Calculated properties

crystal & space group & system & functional & result \\
\hline
WY6O12 & R-3 & biaxially strained by -3% in the (11-20) plane & DFT-r2SCAN & softest optical mode frequency at q = 0 (negative if unstable) 106.4 cm^-1; mean clamped-ion dielectric constant 4.257; long-wavelength refractive index n_∞ averaged over polarisation directions 2.063 \\
GaInZn2Ag4 & Cmmm & +0.75% uniaxial deformation along [001] & DFT-r2SCAN & softest optical mode frequency at q = 0 (negative if unstable) 22.07 cm^-1 \\